formula & space group & case & functional & remark & density of electronic states g(E) within roughly 0.4 eV on either side of the Fermi level [states/eV per atom] \\
\hline
Sn2Si4C5Ge & P3m1 & neutral point defect Va_Si (site 1 of 4), 36-site supercell & DFT-PBE & - & 0.115 \\
MnP-type PtSi & - & (010) surface, 3.6 Å thin film & DFT-PBE & doubtful & 0.535 \\